orthorhombic calcium copper plutonium sulfide (CaCuPuS3) [No. 63] | DFT (r2SCAN) | hole effective mass along c: 0.54 m_e | m_h* along a: 1.9 m_e | b-axis hole mass m_h,b: 11 m_e
monoclinic MgBr2·6H2O [No. 12] | r2SCAN+rVV10 | b-axis hole mass m_h,b: 1.8 m_e | m_h* along a: 10 m_e
monoclinic MgP2O6 [No. 15] | DFT (r2SCAN) | hole effective mass along c: 2.1 m_e | b-axis hole mass m_h,b: 8.8 m_e | m_h* normal to the bc plane: 14 m_e
Mg3Ga2Cl8 [C2/m] | r2SCAN+rVV10 | hole effective mass at 9 degrees from the crystallographic a direction: 0.66 m_e | hole eff. mass (9° from ab-plane normal): 1.6 m_e | b-axis hole mass m_h,b: 4.8 m_e
Na4LiCoF8 [Cmmm] | r2SCAN+U | m_h* along a: 25 m_e
C6H14N2O10 [P-1] | r2SCAN+rVV10 | hole band mass in a direction inclined at 4° to [001]: 1.7 m_e | m_h* (20° from b*): 4.2 m_e | hole effective mass at 18° from the a* axis: 39 m_e
monoclinic C10H17Br2N3 [No. 4] | r2SCAN+rVV10 | hole band mass in a direction inclined at 2° to [001]: 2.9 m_e | b-axis hole mass m_h,b: 9.5 m_e | hole effective mass at 2° from the a* axis: 24 m_e
trigonal NaDy(SO4)2·H2O [No. 152] | DFT (r2SCAN) | in-plane (ab) hole effective mass: 6.7 m_e
monoclinic thallium magnesium fluoride (Tl2MgF8) [No. 12] | DFT (r2SCAN) | hole eff. mass (18° from ab-plane normal): 2.6 m_e | hole effective mass at 18 degrees from the crystallographic a direction: 7.4 m_e
Li3Er2ScSe6 [C2/m] | DFT (r2SCAN) | effective hole mass along the ab-plane normal: 0.48 m_e | b-axis hole mass m_h,b: 1.2 m_e | m_h* along a: 1.2 m_e
monoclinic Pr2OCl3 [No. 12] | r2SCAN+rVV10 | hole effective mass along c: 16 m_e | b-axis hole mass m_h,b: 40 m_e
orthorhombic silver fluoride (AgF2) [No. 71] | r2SCAN+rVV10 | m_h* along a: 3.2 m_e | hole effective mass along c: 4.5 m_e | b-axis hole mass m_h,b: 6.2 m_e
olivine MgCoSiO4 | r2SCAN+U | b-axis hole mass m_h,b: 1.7 m_e | hole effective mass along c: 4.0 m_e | m_h* along a: 14 m_e
orthorhombic rubidium silver tantalum sulfide (RbAg2TaS4) [No. 40] | r2SCAN+rVV10 | hole effective mass along c: 0.76 m_e | b-axis hole mass m_h,b: 5.0 m_e | m_h* along a: 9.9 m_e
BaSrSnSe4 [Ama2] | r2SCAN+rVV10 | b-axis hole mass m_h,b: 1.1 m_e | hole effective mass along c: 1.4 m_e | m_h* along a: 1.5 m_e
FeBr2 [Ibam] | r2SCAN+U+rVV10 | hole effective mass along c: 3.0 m_e | m_h* along a: 5.4 m_e | b-axis hole mass m_h,b: 32 m_e
trigonal RaB12H12 [No. 159] | DFT (r2SCAN) | in-plane (ab) hole effective mass: 17 m_e | hole effective mass along c: 12 m_e
orthorhombic Sr2TcO3N [No. 63] | DFT (r2SCAN) | hole effective mass along c: 0.24 m_e | b-axis hole mass m_h,b: 1.2 m_e | m_h* along a: 11 m_e
trigonal lithium mercury gallium fluoride (LiHgGaF6) [No. 163] | DFT (r2SCAN) | in-plane (ab) hole effective mass: 2.2 m_e | hole effective mass along c: 1.4 m_e
Sr2Ti2As2OF2 [I4/mmm] | DFT (r2SCAN) | in-plane (ab) hole effective mass: 1.7 m_e | hole effective mass along c: 16 m_e
monoclinic K3NpSi2O8 [No. 12] | DFT (r2SCAN) | b-axis hole mass m_h,b: 6.4 m_e | m_h* along a: 17 m_e
rhombohedral thallium osmium fluoride (TlOsF6) [No. 166] | DFT (r2SCAN) | in-plane (ab) hole effective mass: 9.3 m_e | hole effective mass along c: 46 m_e
monoclinic C10H22N4S2 [No. 14] | r2SCAN+rVV10 | b-axis hole mass m_h,b: 4.1 m_e
C10H15CuN3O4 [P-1] | r2SCAN+rVV10 | effective mass of holes at an angle of 5° to [11−1]: 16 m_e